scandium gold tin germanide (Sc4Au4Sn3Ge) [P-43m]; SCAN; atomic volume: 21.4 Å3/atom